Computed values

Formula; System; Theory; Remark; Result
clean (001) surface of C54-TiSi2; "tricarbonyl(trimethylenemethane)ruthenium adsorbed on a full inhibitor layer of acetic acid (bound by AcOH → C2H3O2* + H*; 3.2 per nm²), less one molecule per cell,, surface cell area 1.57 nm², p = 10 Pa"; transition-state theory on optB88-vdW//r²SCAN+rVV10; "not checked against measurements; its electronic state is in doubt; the slab has a lower form; with estimated vibrations"; log10 of the equilibrium fractional coverage by the intact molecule, ignoring reactions (250 °C) -8.1
bare W(110) surface; "pentakis(dimethylamido)tantalum adsorbed on a full inhibitor layer of bis(dimethylamino)dimethylsilane (bound by SiMe2(NMe2)2 → SiC4H12N* + C2H6N*; 1.3 per nm²), surface cell area 1.48 nm², p = 10 Pa"; transition-state theory on r²SCAN+rVV10; "not checked against measurements; with estimated vibrations"; log10 of the equilibrium fractional coverage by the intact molecule, ignoring reactions (250 °C) -9.5
a-Si3N4 surface bearing 4.3 NH2 groups and 4.3 NH groups per nm²; "MoCl5 adsorbed on a full inhibitor layer of benzotriazole (bound by benzotriazole + NH2* → C6H4N3* + NH3; 3.4 per nm²), surface cell area 1.16 nm², p = 10 Pa"; transition-state theory on r²SCAN+rVV10; "not checked against measurements; one patch of a glass that a learned potential made; the slab has a lower form; with estimated vibrations"; log10 of the equilibrium fractional coverage by the intact molecule, ignoring reactions (400 °C) -8.2
bare Ru(0001); "AlCl3 adsorbed on a full inhibitor layer of butanethiol (bound by BuSH → C4H9S* + ½ H2; 5.7 per nm²), less one molecule per cell,, 1.57 nm² cell, gas at 10 Pa"; transition-state theory on optB88-vdW//r²SCAN+rVV10; "not checked against measurements; with estimated vibrations"; log10 of the equilibrium fractional coverage by the intact molecule, ignoring reactions (250 °C) 0.0
amorphous SiO2 with 4.1 OH per nm²; "TiCl4 adsorbed on a full inhibitor layer of acetic acid (bound by AcOH + OH* → C2H3O2* + H2O; 3.4 per nm²), less one molecule per cell,, 1.45 nm² cell, gas at 10 Pa"; transition-state theory on r²SCAN+rVV10; "not checked against measurements; one patch of a glass that a learned potential made; the slab has a lower form; with estimated vibrations"; log10 of the equilibrium fractional coverage by the intact molecule, ignoring reactions (250 °C) -4.2
bare Mo(110) surface; methoxo(methyl)bis(methylcyclopentadienyl)hafnium adsorbed, surface cell area 1.12 nm², p = 10 Pa; transition-state theory on optB88-vdW//r²SCAN+rVV10; "not checked against measurements; crowded by its periodic images; the adsorbed molecule has a nearly broken bond"; log10 of the equilibrium fractional coverage by the intact molecule, ignoring reactions (250 °C) 0.0
hydroxylated monoclinic ZrO2 (-111) surface with a bridging OH density of 4.5 nm⁻²; Mo(CO)6 adsorbed, surface cell area 1.33 nm², p = 10 Pa; transition-state theory on rev-vdW-DF2//r²SCAN+rVV10; not checked against measurements; log10 of the equilibrium fractional coverage by the intact molecule, ignoring reactions (250 °C) -9.0
a-TiO2 (4.1 OH/nm²); "tetrakis(dimethylamido)hafnium adsorbed on a full inhibitor layer of trimethoxy(propyl)silane (bound by Si(nPr)(OMe)3 + H* → SiC5H13O2* + CH4O; 2.0 per nm²), surface cell area 1.46 nm², p = 10 Pa"; transition-state theory on HSE06-D3(BJ)//r²SCAN+rVV10; "not checked against measurements; one patch of a glass that a learned potential made; with estimated vibrations"; log10 of the equilibrium fractional coverage by the intact molecule, ignoring reactions (250 °C) -6.8